First-principles data

At the PBEsol level, YVOSe$_2$ (space group C2/m, monoclinic) shows a mean density of states in a window of roughly ±0.4 eV centred on E$_F$ of 0.586 states/eV per atom, a spin polarization P close to the Fermi level of 92.45 % and a largest local spin magnetic moment μ$_{spin}$ of 1.752 Bohr magnetons.
At the PBEsol level, Sb incorporated on the Pb sublattice in CeAgPb (space group P6$_3$mc, hexagonal) (1 in 12) shows a lattice constant a of 4.847 Å, a c lattice constant of 7.398 Å, an average nearest-neighbor distance at the 10-coordinate dopant site of 3.189 Å and a lattice volume change on a per-atom basis of -0.245 %.
According to PBEsol+DMFT, the (100) surface plane of ScRhAu$_2$ (space group I4/mmm, tetragonal) (3.9 Å film) has a highest long-lived on-site d-electron moment in the paramagnetic (PM) phase of 0.073 Bohr magnetons, a max. instantaneous d moment of 1.180 Bohr magnetons and a QP mass enhancement of 1.069.
At the optB88-vdW level, the (010) surface plane of Hf$_5$ZrRu$_6$ (space group Cmmm, orthorhombic) (20.5 Å film) shows a WF of 4.68 eV.